Calculated properties

compound	space group	method	result
Al2Ho3	P42/mnm	DFT-r2SCAN	principal EFG component Vzz at the Al site 1.38 ×10²¹ V/m²; EFG asymmetry (Al) 0.63; modulus of the aluminum nuclear quadrupole coupling e²Qq/h 4.89 MHz; highest-frequency Al NQR line 1.38 MHz
La2Ni3IrSi4	P-4m2	DFT-r2SCAN	principal EFG component Vzz at the Ir site -9.19 ×10²¹ V/m²; EFG asymmetry (Ir) 0.00
C15 Ir2U	-	DFT-r2SCAN	principal EFG component Vzz at the Ir site -21.9 ×10²¹ V/m²; EFG asymmetry (Ir) 0.00; modulus of the iridium nuclear quadrupole coupling e²Qq/h 431 MHz; highest-frequency Ir NQR line 216 MHz
Sn4Pt	P4/nbm	DFT-r2SCAN	principal EFG component Vzz at the Pt site 6.00 ×10²¹ V/m²; EFG asymmetry (Pt) 0.00
Sc6AuAl5	Cmmm	DFT-r2SCAN	principal EFG component Vzz at the Au site -2.05 ×10²¹ V/m²; EFG asymmetry (Au) 0.44; modulus of the gold nuclear quadrupole coupling e²Qq/h 27.1 MHz; highest-frequency Au NQR line 14.0 MHz
Zn3AuPt2Hf3	P-62m	DFT-r2SCAN	principal EFG component Vzz at the Hf site 13.7 ×10²¹ V/m²; EFG asymmetry (Hf) 0.24; modulus of the hafnium nuclear quadrupole coupling e²Qq/h 1114 MHz; highest-frequency Hf NQR line 237 MHz; principal EFG component Vzz at the Pt site 39.1 ×10²¹ V/m²; EFG asymmetry (Pt) 0.00
Ca2HgF6	Immm	DFT-r2SCAN	principal EFG component Vzz at the Hg site 0.97 ×10²¹ V/m²; EFG asymmetry (Hg) 0.47
HgOHF	P212121	DFT-r2SCAN	principal EFG component Vzz at the Hg site -42.2 ×10²¹ V/m²; EFG asymmetry (Hg) 0.20; modulus of the mercury nuclear quadrupole coupling e²Qq/h 394 MHz; highest-frequency Hg NQR line 199 MHz
IrNi8Y3	R-3m	DFT-r2SCAN	principal EFG component Vzz at the Ir site -25.6 ×10²¹ V/m²; EFG asymmetry (Ir) 0.00; modulus of the iridium nuclear quadrupole coupling e²Qq/h 505 MHz; highest-frequency Ir NQR line 252 MHz
IrRh3Ni4	C2/m	DFT-r2SCAN	principal EFG component Vzz at the Ir site 0.46 ×10²¹ V/m²; EFG asymmetry (Ir) 0.57; modulus of the iridium nuclear quadrupole coupling e²Qq/h 9.04 MHz; highest-frequency Ir NQR line 4.76 MHz
Ni3PtSi4	P21/m	DFT-r2SCAN	principal EFG component Vzz at the Pt site 9.71 ×10²¹ V/m²; EFG asymmetry (Pt) 0.32
AuY4Se3	Cmmm	DFT-r2SCAN	principal EFG component Vzz at the Au site 28.3 ×10²¹ V/m²; EFG asymmetry (Au) 0.42; modulus of the gold nuclear quadrupole coupling e²Qq/h 374 MHz; highest-frequency Au NQR line 193 MHz
SnIrRhSc	I-4m2	DFT-r2SCAN	principal EFG component Vzz at the Ir site 7.93 ×10²¹ V/m²; EFG asymmetry (Ir) 0.00; modulus of the iridium nuclear quadrupole coupling e²Qq/h 157 MHz; highest-frequency Ir NQR line 78.3 MHz
Pt5Pd4Mo	P4/mmm	DFT-r2SCAN	principal EFG component Vzz at the Mo site -0.32 ×10²¹ V/m²; modulus of the molybdenum nuclear quadrupole coupling e²Qq/h 0.171 MHz; highest-frequency Mo NQR line 0.051 MHz
Sn3PtSr2	Cm	DFT-r2SCAN	principal EFG component Vzz at the Pt site -6.15 ×10²¹ V/m²; EFG asymmetry (Pt) 0.62
AuPdNiMn	I-4m2	DFT-r2SCAN	principal EFG component Vzz at the Au site 5.24 ×10²¹ V/m²; EFG asymmetry (Au) 0.00; modulus of the gold nuclear quadrupole coupling e²Qq/h 69.4 MHz; highest-frequency Au NQR line 34.7 MHz